{"formula": "MgCN2", "sg": "P63/mmc", "case": "(11-20) surface, 4.9 Å film", "xc": "r²SCAN+rVV10", "conduction band minimum below the vacuum level [eV]": 1.92}
{"formula": "SnLiBr3", "case": "neutral missing lithium atom in a sheet, 20-atom simulation cell", "xc": "TASK", "remark": "doubtful", "conduction band minimum below the vacuum level [eV]": 5.76}
{"formula": "CuNiC4N4", "case": "neutral carbon on the nitrogen site in a sheet, 20-atom simulation cell", "xc": "N12-SX", "conduction band minimum below the vacuum level [eV]": 5.01}
{"formula": "Zn3Be2SSe4", "sg": "I-4m2", "case": "(100) surface plane, film 3.8 angstroms in thickness", "xc": "r2SCAN meta-GGA", "conduction band minimum below the vacuum level [eV]": 2.64}
{"formula": "beta-OsP4", "sg": "P-1", "case": "(001) surface, 11.7 Å film", "xc": "HSE06 hybrid DFT", "conduction band minimum below the vacuum level [eV]": 4.47}
{"formula": "BiSeBr", "sg": "P6_3mc", "case": "sheet, 3-layer stack", "xc": "PBEsol+D3(BJ)", "remark": "doubtful", "conduction band minimum below the vacuum level [eV]": 5.41}
{"formula": "GaCaLiN2", "sg": "P2_1/c", "case": "(010) surface plane, film 6.9 angstroms in thickness", "xc": "GGA-PBEsol", "conduction band minimum below the vacuum level [eV]": 2.29}
{"formula": "SnAg2Sc2S6", "sg": "C2/m", "case": "(010) surface plane, film 16.7 angstroms in thickness", "xc": "r2SCAN meta-GGA", "conduction band minimum below the vacuum level [eV]": 4.31}
{"formula": "perovskite SnCdO3", "case": "(100) surface plane, film 11.2 angstroms in thickness", "xc": "r²SCAN+rVV10", "conduction band minimum below the vacuum level [eV]": 5.25}
{"formula": "LiCdPSe4", "sg": "I-4", "case": "(100) surface, 9.3 Å film", "xc": "r²SCAN+D3(BJ)", "conduction band minimum below the vacuum level [eV]": 3.76}
{"formula": "PbBa2F6", "sg": "Immm", "case": "(001) surface plane, film 6.4 angstroms in thickness", "xc": "HSE06 hybrid DFT", "conduction band minimum below the vacuum level [eV]": 0.47}
{"formula": "Pb2SSe", "sg": "I41/amd", "case": "(001) surface, 9.0 Å film", "xc": "DFT-LDA", "conduction band minimum below the vacuum level [eV]": 4.10}